{"compound": "Pb5Sn2Si", "space_group": "R3m, No. 160", "method": "r²SCAN", "remark": "doubtful: the cell and its end members may not have kept one structure", "mixing enthalpy with respect to R3m SnSi3 and R3m SnPb3 [meV atom⁻¹]": 86.59}